First-principles data

Zn2SnS4 in I-42m / r2SCAN+rVV10 / enthalpy of formation: -0.73 eV atom⁻¹
orthorhombic InAsTe3 in #36 / rev-vdW-DF2 / enthalpy of formation: -0.13 eV atom⁻¹